First-principles data

Within DFT-r2SCAN, a Ga atom (with a share of the trapped electrons; neighbours O at 1.85, 1.91 and 1.93 Å; nearest metal In at 2.60 Å; 2.54 Å from the defect) at interstitial H (charge -1; as a hydroxyl; nearest metals Ga at 2.5 Å, In at 2.6 Å, In at 2.8 Å, In at 2.8 Å and In at 3.1 Å) in InGaZnO<sub>4</sub> in a low-density amorphous state at 5.24 g/cm³ (remark: not checked against measurements; a learned potential made the glass; metals trap two of the electrons, and in HSE06 such forms are almost never as stable as charge +1; without the cell's charged background, about 0.2 eV higher per unit of positive charge; with the core hole its sign may differ) is found to have an initial-state Ga 1s core-level binding energy shift relative to the Ga average in the defect-free film of 0.33 eV and a change in the atom's initial-state Ga 1s binding energy on introducing the defect of -0.09 eV.